DFT results

At the PBEsol level, Mg$_{2}$AlGeP [P2$_{1}$/m, #11] shows a Debye temperature from elastic constants of 336.4 K.
According to r2SCAN, GaTaO$_{4}$ (gallium tantalate) [F$\bar{4}$3m, #216] has a Debye temperature from elastic constants of 270.2 K.
At the PBEsol level, CaOCl [C2/m] shows a Debye temperature from elastic constants of 231.8 K.
According to PBEsol, intermetallic HfPdGa$_{2}$ [P4/mmm, #123] has a Debye temperature from elastic constants of 304.3 K.
According to PBEsol, LiThNS [R$\bar{3}$m, #166] has a Debye temperature from elastic constants of 348.1 K.
According to PBEsol, InAl$_{3}$AsSb$_{3}$ [Pm, #6] has a Debye temperature from elastic constants of 267.5 K.
At the PBEsol level, NbMoPt4 [Pmmm] shows a Debye temperature from elastic constants of 378.6 K.
At the HSE06 level, intermetallic Zr$_{5}$Mo [C2/m, #12] shows a Debye temperature from elastic constants of 311.2 K.
At the PBEsol level, intermetallic MgHfNiZn [F$\bar{4}$3m, #216] shows a Debye temperature from elastic constants of 331.1 K.
At the PBEsol level, CdAlAsS [R3m] shows a Debye temperature from elastic constants of 295.1 K.
According to Stillinger-Weber (force field), Hg3ZnSTe3 [Amm2] has a Debye temperature from elastic constants of 151.9 K.
At the PBEsol level, Sr2CaSbCl3 [P4/mmm] shows a Debye temperature from elastic constants of 256.2 K.
At the LDA level, BVO$_{4}$ [I4$_{1}$/amd, #141] shows a Debye temperature from elastic constants of 1075 K.
According to MACE-MPA-0 (machine-learned potential), Al5P3As2 [C2] has a Debye temperature from elastic constants of 454.3 K.
According to PET-OMAD-S (machine-learned potential), AlGa2P2Sb [Cm] has a Debye temperature from elastic constants of 352.2 K.
According to PBEsol, intermetallic Co$_{2}$GaAl [P4/mmm, #123] has a Debye temperature from elastic constants of 520.6 K.
According to PBEsol, Sr$_{2}$CaB$_{2}$O$_{6}$ [C2/m, #12] has a Debye temperature from elastic constants of 459.6 K.
At the PBEsol level, intermetallic Sr$_{2}$Au$_{3}$Ga [Pmm2, #25] shows a Debye temperature from elastic constants of 166.6 K.
According to MACE-MPA-0 (machine-learned potential), Ba$_{2}$ZnO$_{2}$Br$_{2}$ [C2/m, #12] has a Debye temperature from elastic constants of 174.0 K.
According to PBEsol, AgBS$_{2}$ [I$\bar{4}$2d, #122] has a Debye temperature from elastic constants of 284.1 K.
According to SG4, beryllium zinc sulfide (BeZn$_{3}$S$_{4}$) [I$\bar{4}$2m, #121] has a Debye temperature from elastic constants of 403.8 K.
At the SevenNet-l3i5 (machine-learned potential) level, Hg$_{4}$Mg$_{2}$SeTe$_{5}$ [Cm, #8] shows a Debye temperature from elastic constants of 140.9 K.
At the PET-OMat-S (machine-learned potential) level, RbK2ScCl6 [R-3] shows a Debye temperature from elastic constants of 166.4 K.
At the LDA+U level, SrCoO$_{6}$Br [P312, #149] shows a Debye temperature from elastic constants of 504.7 K.
According to PET-OMAD-S (machine-learned potential), CsRb2KH4 [P4/mmm] has a Debye temperature from elastic constants of 196.2 K.
According to HSE06, SrV$_{2}$O$_{6}$ (strontium metavanadate) [C2/m, #12] has a Debye temperature from elastic constants of 345.5 K.
At the PBEsol level, YLuO$_{2}$H$_{2}$ [P$\bar{4}$m2, #115] shows a Debye temperature from elastic constants of 491.6 K.
At the MACE-MPA-0 (machine-learned potential) level, ScMn3Pb2 [P-3m1] (remark: not the ground state) shows a Debye temperature from elastic constants of 231.6 K.
According to PET-MAD-S 1.6 (machine-learned potential), TiCu2Ga [P4/mmm] has a Debye temperature from elastic constants of 337.3 K.
At the PBEsol level, barium scandium silver telluride (BaScAgTe$_{3}$) [Cmcm, #63] shows a Debye temperature from elastic constants of 202.5 K.
At the PBEsol level, CdBe5S4Te2 [P3m1] shows a Debye temperature from elastic constants of 397.6 K.
According to HSE12s, magnesium indium tin nitride (MgIn$_{2}$SnN$_{4}$) [I$\bar{4}$2m, #121] has a Debye temperature from elastic constants of 446.7 K.